Formula & Space group & System & Method & Outer atoms move out from slab middle (Te) [Å] \\
\hline
monoclinic tellurium (Te) & C2/m, monoclinic & (0 0 1)-oriented surface, top layer half a plane of Te, then Te and Te & r²SCAN+rVV10 & -0.37 \\